First-principles data

| formula | symmetry | case | method | remark | result | lab value |
|---|---|---|---|---|---|---|
| Ti3CoPd2Ge3 | Amm2 | (010) surface, 17.2 Å film | WC | doubtful: it includes the strain energy of another functional's geometry | surface energy 2.21 J/m² | - |
| Cs2NiO2 | #139 | - | GGA-PBEsol | - | largest spin moment on one atom 1.181 μB | - |
| GeSi5 | #12 | - | GGA-PBEsol | - | lattice constant a 6.679 Å; lattice constant b 11.57 Å; lattice constant c 6.371 Å | - |
| Ba2TiTaO6 | #123 | neutral O monovacancy (V_O) (next to 2 Ta), supercell of 30 atoms | GGA-PBE | doubtful: the average over energy may be far from the value at the Fermi level itself, and can even change the other way | density of states within about 0.4 eV of the Fermi level 0.280 states/eV per atom | - |
| FeCo4 | #139 | - | EAM (force field) | - | lowest optical phonon at the zone centre (negative if imaginary) 120.4 cm⁻¹ | - |
| ZrHf2TaNbN5 | Imm2 | - | GGA-PBE | - | density 11.51 g/cm³; mean distance to the nearest neighbour 2.234 Å; lattice constant a 3.185 Å; lattice constant b 4.505 Å; lattice constant c 15.92 Å; mean distance from Nb to its 6 nearest neighbours 2.249 Å | - |
| Ni7PtGeSi3 | #6 | - | PET-OMat-S (machine-learned potential) | - | formation energy -0.49 eV per atom | - |
| LiZnP | #216 | - | HSE06@PBE | - | calculated band gap 1.98 eV | band gap 2.04 eV (direct) |
| SnSi2Ge3 | P3m1 | neutral Sn vacancy, 24-atom cell, from the pure elements | SevenNet-0 (machine-learned potential) | - | formation energy 0.87 eV | - |
| Mg2SnSiN4 | I-4 | (100) surface, 7.1 Å film | PBE+D3 | - | work function 5.19 eV | - |
| Nb2SC MAX phase | - | (11-20) surface plane, film thickness 4.9 Å | GGA-PBE | - | density of states within about 0.2 eV of the Fermi level 0.478 states/eV per atom | - |
| Cd3ZnS3Se | P3m1 | neutral S vacancy (site 3 of 3), 32-atom cell, from the pure elements | PET-OMAD-S (machine-learned potential) | - | formation energy 2.94 eV | - |